* a-In–Ga–Zn–O with cation ratio In:Ga:Zn = 1:3:2, Zn atom (bonded to 4 O; 3.82 Å from the defect) at an O vacancy (charge 0; the missing O was bonded to 2 Ga and 2 Zn; nearest metals Zn at 1.5 Å, Ga at 1.5 Å, Zn at 2.3 Å, Ga at 2.3 Å and Ga at 3.5 Å): DFT (r2SCAN) (remark: not checked against measurements; a learned potential made the glass; with the core hole its sign may differ) initial-state Zn 1s core-level shift (CLS) from the mean Zn binding energy in the defect-free film 0.13 eV, initial-state Zn 1s core-level shift (CLS) from the same atom's binding energy in the pristine structure 0.32 eV
* a-In–Ga–Zn–O with cation ratio In:Ga:Zn = 2:1:2, Ga atom (bonded to 5 O; 3.70 Å from the defect) at interstitial H (charge -1; as H on metal; nearest metals In at 1.8 Å, Zn at 1.9 Å, Ga at 2.7 Å, Zn at 2.8 Å and In at 3.6 Å): DFT (r2SCAN) (remark: not checked against measurements; a learned potential made the glass; usually not the lowest form at this charge; includes a lasting rearrangement of the glass; without the cell's charged background, about 0.2 eV higher per unit of positive charge; with the core hole its sign may differ) initial-state Ga 1s core-level shift (CLS) from the mean Ga binding energy in the defect-free film -0.10 eV, initial-state Ga 1s core-level shift (CLS) from the same atom's binding energy in the pristine structure 0.05 eV